Calculated properties

We ran DFT-PBEsol on In3P2Sb [No. 119] and found that its incompressibility is 57 GPa.